DFT results

vdW-DF-cx+U predicts that CoIrF6 (space group R-3) (at 3 GPa) has a net magnetization of 0.51 μ_B/atom.
hybrid DFT (HSE06) predicts that Pb3Sn2Se4Te (space group R3m) (+6.75% shear strain between [0001] and [1-100]) has a calculated lowest direct bandgap of 0.419 eV.
SCAN predicts that As4SeS3Br4 (space group Cm) (remark: doubtful: it includes the strain energy of another functional's geometry) has an excess enthalpy over a mechanical mixture of P21/m AsSeBr and P21/m AsSBr of 6.006 meV atom⁻¹.
PET-OMat-S (machine-learned potential) predicts that GaAl$_3$BAs$_5$ (space group R3m, rhombohedral) (-1.5% isotropic strain within the (0001) plane) has a minimum optical phonon frequency ω$_{min}$ at the Γ point (imaginary modes negative) of 47.65 1/cm.
PET-MAD-S 1.6 (machine-learned potential) gives Al3GaInSb5 (space group Imm2) a bulk modulus K of 49 GPa.
HISS+SOC predicts that ZrGeO$_4$ (space group Pmn2$_1$, orthorhombic) (constrained to the TiGeO$_4$ lattice) has a calculated lowest direct bandgap of 5.499 eV.
DSH gives HfPb$_2$GeO$_8$ (space group Immm, orthorhombic) (constrained to the HfSn$_2$GeO$_8$ lattice) a calculated lowest direct bandgap of 3.468 eV.
sX-LDA predicts that AgZnAlS$_3$ (space group Cm, monoclinic) has a calculated lowest direct bandgap of 2.206 eV.
PBEsol+D3(BJ) predicts that CdIn$_2$Se$_4$ (space group I4/m, tetragonal) has a volume per atom of 25.9 A^3/atom.
PET-OMAD-S (machine-learned potential) gives BaPdZn2 (space group R-3m) (+2.4% biaxial strain in the (0001) plane) an E$_{strain}$ of 12.53 meV atom⁻¹ and a half-trace of the in-plane stress tensor (compression negative) of 3.351 GPa.
hybrid DFT (HSE06) predicts that CeCuOS (space group P4/nmm, tetragonal) has a highest spin moment of any atom of 0.920 Bohr magnetons.
hybrid DFT (HSE06) gives Cu$_2$CdGeS$_2$Te$_2$ (space group C2, monoclinic) an a of 12.54 angstrom, a lattice constant b of 5.853 angstrom, a lattice parameter c of 5.861 angstrom, a density ρ of 5.423 g cm⁻³, a mean NN distance of 2.403 angstrom and a lattice angle β of the conventional cell of 116.0 °.